{"compound": "Cu2InGaSe4", "space_group": "I-42m", "method": "r2SCAN", "average volume per atom [A^3/atom]": 23.1}
{"compound": "CaGa2Te4", "space_group": "Cccm", "method": "HSE06", "calculated energy gap [eV]": 0.94}
{"compound": "BaC4O4", "space_group": "I4/mcm", "method": "r2SCAN+rVV10", "net magnetization [μB per atom]": 0.00}
{"compound": "YSe2", "space_group": "C2/m", "method": "r2SCAN", "net magnetization [μB per atom]": 0.00}
{"compound": "FeWN2", "space_group": "P63/mmc", "system": "u: 4.0, double counting: following, bands: pbesol, kelvin: 600", "method": "PBEsol+DMFT at 600 K with U = 4 eV", "share of the density of states projected onto magnetic ions at the poorer gap edge in dynamical mean-field theory (0 if there is no gap or a wide band sets it) [%]": 0.00}
{"compound": "Sc8RuCu2", "space_group": "C2/m", "method": "r2SCAN", "shear modulus μ [GPa]": 37, "modulus of elasticity in tension [GPa]": 97}
{"compound": "La3Pd4Zn4", "space_group": "Immm", "method": "r2SCAN", "net magnetization [μB per atom]": 0.00}
{"compound": "rhombohedral Sb", "system": "(0001) surface plane", "measured": "Sb (rhombohedral, R-3m): work function = 4.55 eV", "method": "r2SCAN+rVV10", "electron work function [eV]": 4.26}
{"compound": "TiSnO4", "space_group": "Cmmm", "method": "HSE06 with spin-orbit coupling where it matters, over all directions", "effective mass of electrons [mₑ]": 0.70}
{"compound": "Nb3AlC2", "space_group": "P63/mmc", "system": "(0001) surface plane", "method": "r2SCAN", "electron work function [eV]": 3.94}
{"compound": "C6O10N10F2", "space_group": "P21/c", "method": "r2SCAN+rVV10", "net magnetization [μB per atom]": 0.00}
{"compound": "B3 BeTe", "method": "r2SCAN+rVV10", "ionisation energy of a hydrogen-like donor [meV]": 91.4, "aB* of a hydrogen-like donor [angstrom]": 9.4, "static dielectric constant for point-charge screening": 8.1}